First-principles data

## the first intermediate in the aqueous cleavage of the Sn-O bond of Sn(OH)2F-OSn(OH)3 (a cluster model of SnO2) by HF2⁻, 3 further explicit waters, etchant at 1 mol/L, a path on which the metal first binds the new group; at this point: with the bond whole and a new group other than water on the metal
B3LYP-D4/C-PCM results
length of the Sn–O bond to the leaving group: 2.102 Å